DFT results

HSE06+D3 run on monoclinic ZrS₂Br₂ [No. 12] finished: cell length a = 6.752 Å, b = 12.05 Å, c lattice constant = 7.151 Å, crystallographic density Dx = 3.850 g cm⁻³, average nearest-neighbour interatomic distance = 2.415 Å, lattice angle β of the conventional cell = 110.9 °
r²SCAN run on tetragonal RhW₂Ta₃ [No. 123] finished: cell length a = 3.221 Å, c lattice constant = 9.573 Å, crystallographic density Dx = 16.95 g cm⁻³, average nearest-neighbour interatomic distance = 2.767 Å, avg. distance from Rh to its 14 NNs = 2.962 Å
r²SCAN run on tetragonal Zn₂CdMg₂S₅ [No. 119], (001)-plane biaxial strain: -1.5% finished: cell length a = 3.886 Å, c lattice constant = 28.66 Å, crystallographic density Dx = 3.469 g cm⁻³, average nearest-neighbour interatomic distance = 2.397 Å, minimum first-shell distance around Cd = 2.522 Å, first-shell Cd bond distance (max.) = 2.522 Å
PBEsol run on triclinic AlAg₂AsS₄ [No. 1] finished: cell length a = 5.024 Å, b = 5.965 Å, c lattice constant = 6.431 Å, crystallographic density Dx = 4.427 g cm⁻³, average nearest-neighbour interatomic distance = 2.324 Å, avg. distance from Ag to its 4 NNs = 2.523 Å
r²SCAN run on trigonal SnSiC [No. 164], ε_[1-100] = +1.5%, uniaxial finished: cell length a = 3.692 Å, c lattice constant = 9.258 Å, crystallographic density Dx = 4.871 g cm⁻³, average nearest-neighbour interatomic distance = 2.038 Å, minimum first-shell distance around C = 1.561 Å, first-shell C bond distance (max.) = 1.561 Å
r²SCAN run on tetragonal Cr₃V₂ [No. 139], (110)-plane biaxial strain: +1% finished: cell length a = 2.877 Å, c lattice constant = 14.60 Å, crystallographic density Dx = 7.086 g cm⁻³, average nearest-neighbour interatomic distance = 2.460 Å, minimum first-shell distance around Cr = 2.427 Å, first-shell Cr bond distance (max.) = 2.557 Å
PBEsol run on tetragonal SnAg₂Au [No. 123] finished: cell length a = 4.127 Å, c lattice constant = 4.286 Å, crystallographic density Dx = 12.09 g cm⁻³, average nearest-neighbour interatomic distance = 2.918 Å
HSE06 run on cubic BiLiCs₂Br₆ [No. 225] finished: cell length a = 11.25 Å, crystallographic density Dx = 4.482 g cm⁻³, average nearest-neighbour interatomic distance = 3.023 Å
r²SCAN run on trigonal InAl₅As₆ [No. 162] finished: cell length a = 6.588 Å, c lattice constant = 6.067 Å, crystallographic density Dx = 5.092 g cm⁻³, average nearest-neighbour interatomic distance = 2.639 Å, minimum first-shell distance around Al = 2.609 Å, first-shell Al bond distance (max.) = 2.701 Å
r²SCAN run on rhombohedral Al₂GaIn₂Sb₅ [No. 160], external pressure of 0.5 GPa finished: cell length a = 4.452 Å, c lattice constant = 54.63 Å, crystallographic density Dx = 5.110 g cm⁻³, average nearest-neighbour interatomic distance = 2.700 Å, minimum first-shell distance around Ga = 2.657 Å, first-shell Ga bond distance (max.) = 2.704 Å
r²SCAN run on hexagonal AuCaAs [No. 187] finished: cell length a = 4.362 Å, c lattice constant = 4.140 Å, crystallographic density Dx = 7.595 g cm⁻³, average nearest-neighbour interatomic distance = 2.765 Å, minimum first-shell distance around Au = 2.518 Å, first-shell Au bond distance (max.) = 2.518 Å
r²SCAN run on chalcopyrite AlAgTe₂ finished: cell length a = 6.375 Å, c lattice constant = 12.10 Å, crystallographic density Dx = 5.269 g cm⁻³, average nearest-neighbour interatomic distance = 2.676 Å, avg. distance from Te to its 4 NNs = 2.717 Å; vs measured: a = 6.309, c = 11.85 Å (chalcopyrite, 298 K)